According to DFT-HSE06, As on the O site in alpha-Ga₂O₃ has a Δr(As) from the lattice site, q = +7 of 2.07 angstrom.